DFT results

## ordered In0.25Ga0.25Al0.5P0.5Sb0.25As0.25 [Cm]
DFT-r2SCAN results
enthalpy of formation: -0.39 eV/atom

## ordered ScZrFeSi1.5Ge0.5 [Cm]
r²SCAN+rVV10 results
enthalpy of formation: -0.72 eV/atom

## Ru5Co7 intermetallic [P-6m2]
DFT-r2SCAN results
enthalpy of formation: 0.14 eV/atom

## CdInSbS [R3m]
MACE-MPA-0+D3(BJ) (machine-learned potential) results
enthalpy of formation: -0.32 eV/atom

## Sc4BiTe3 (scandium bismuth telluride) [Cmmm]
PET-MAD-S 1.6 (machine-learned potential) results
enthalpy of formation: -1.20 eV/atom

## ScZrRuAg intermetallic [P4mm]
PET-OMat-S (machine-learned potential) results
enthalpy of formation: -0.41 eV/atom

## ordered InTe0.5S0.5 [Ima2]
DFT-r2SCAN results
enthalpy of formation: -0.46 eV/atom

## HfNb2Zr3GeSi2 [Amm2]
optB88-vdW results
remark: doubtful: it includes the strain energy of another functional's geometry
enthalpy of formation: -0.50 eV/atom

## Ir2BiO6 [P-31m]
SevenNet-0 (machine-learned potential) results
remark: not the ground state
enthalpy of formation: -0.93 eV/atom

## CsTlF2 [C2/m]
DFT-PBEsol results
enthalpy of formation: -2.17 eV/atom

## BaCo2N2 (barium cobalt nitride) [I4/mcm]
WC results
remark: doubtful: it includes the strain energy of another functional's geometry
enthalpy of formation: -0.63 eV/atom

## ordered Zr0.75Ti0.25Se3 [Cm]
rev-vdW-DF2 results
enthalpy of formation: -1.03 eV/atom

## ordered MoGe0.5Si1.5 [P4mm]
MACE-MPA-0 (machine-learned potential) results
enthalpy of formation: -0.41 eV/atom

## KNa2YBr6 (potassium sodium yttrium bromide) [R3]
DFT-HSE06 results
enthalpy of formation: -1.97 eV/atom

## La6ZnBi2 intermetallic [P-62m]
PET-OMat-S (machine-learned potential) results
enthalpy of formation: -0.52 eV/atom

## Zr5In3 intermetallic [Cmmm]
DFT-r2SCAN results
enthalpy of formation: -0.33 eV/atom